Li8Ti4O11 (P1)
functional: r2SCAN+U shifted to the HSE06 gap
refractive index at 589 nm (nearly perpendicular to the ab plane): 1.78
refractive index at 589 nm (at 14° from b): 2.10
refractive index at 589 nm (at 8° from a): 2.85

C12H8O4 (C2/c)
functional: r2SCAN+rVV10 shifted to the HSE06 gap
refractive index at 589 nm (at 42° from c): 1.57
refractive index at 589 nm (at 36° from a): 2.05
refractive index at 589 nm (along b): 2.42

LiRh(CO3)2 (R-3)
functional: r2SCAN shifted to the HSE06 gap
refractive index at 589 nm (across c): 2.19
refractive index at 589 nm (along c): 1.80

Sr2MnSn2O8 (C2/m)
functional: r2SCAN+U shifted to the HSE06 gap
refractive index at 589 nm (nearly perpendicular to the bc plane): 1.93
refractive index at 589 nm (along b): 2.02
refractive index at 589 nm (at 6° from c): 2.03

LiTbS2 (R-3m)
functional: r2SCAN shifted to the HSE06 gap
refractive index at 589 nm (across c): 2.48
refractive index at 589 nm (along c): 2.36

Na2NpSe3 (C2/m)
functional: r2SCAN+rVV10 shifted to the HSE06 gap
refractive index at 589 nm (perpendicular to the ab plane): 2.43
refractive index at 589 nm (at 16° from b): 2.65
refractive index at 589 nm (at 16° from a): 2.70

Rb2Sr2UO6 (C2/m)
functional: r2SCAN shifted to the HSE06 gap+SOC
refractive index at 589 nm (perpendicular to the ab plane): 1.73
refractive index at 589 nm (along a): 1.79
refractive index at 589 nm (along b): 1.81

RbKTeO4 (Ama2)
functional: r2SCAN shifted to the HSE06 gap
refractive index at 589 nm (along a): 1.64
refractive index at 589 nm (along b): 1.65
refractive index at 589 nm (along c): 1.64

LiTl2AgTe2 (Ibam)
functional: r2SCAN+rVV10 shifted to the HSE06 gap
refractive index at 589 nm (along a): 4.55
refractive index at 589 nm (along b): 4.19
refractive index at 589 nm (along c): 4.48

In3PaBr7 (Cm)
functional: r2SCAN+rVV10 shifted to the HSE06 gap
refractive index at 589 nm (nearly perpendicular to the ab plane): 2.08
refractive index at 589 nm (at 3° from a): 2.11
refractive index at 589 nm (along b): 2.21

C10H8BrN (P21/c)
functional: r2SCAN+rVV10 shifted to the HSE06 gap
refractive index at 589 nm (along b): 1.81
refractive index at 589 nm (nearly perpendicular to the bc plane): 2.08
refractive index at 589 nm (at 8° from c): 2.27

K3Tb(PO4)2 (P21/m)
functional: r2SCAN shifted to the HSE06 gap
refractive index at 589 nm (at 21° from a): 1.65
refractive index at 589 nm (along b): 1.65
refractive index at 589 nm (at 21° from c): 1.66